Computed values

Ca3P4Pt2 (C2/m, monoclinic) by r2SCAN → mean Bader charge (Ca) 1.45 e, mean Bader charge (Pt) -0.97 e, mean Bader charge (P) -0.60 e
Fe4MnTi5 (P4/mmm, tetragonal) by r2SCAN → net moment 0.0 μB per atom
Na2PaBr6 (P42/mnm) by HSE06 → theoretical least direct gap 3.38 eV
AuClHRb3 (P2_1/m, monoclinic) by r2SCAN+rVV10 shifted to the HSE06 gap → onset of direct absorption at 1 per μm 3.27 eV, theoretical onset above band gap 0.08 eV, onset of direct absorption at 10 per μm 3.76 eV, direct absorption at 589 nm 0.00 per μm, efficiency of an ideal solar cell 0.5 μm thick by direct absorption 2.4 %